We ran DFT (r2SCAN) on the S_N substitutional at a three-Ga-backed N dangling-bond site near a SiO2/polar-face Al0.25Ga0.75N interface (1.1 Å from the SiO2/N-face Al0.25Ga0.75N(000-1) interface (interface 2), on the Al0.25Ga0.75N side) (remark: one site in one model; shallow levels aren't counted; the defect moves or rebonds away from this site) and found that its thermodynamically stable charge state for E_F at the Al0.25Ga0.75N valence band maximum is 2 e and its charge state with the lowest formation energy for E_F at the CBM of Al0.25Ga0.75N is 0.00 e.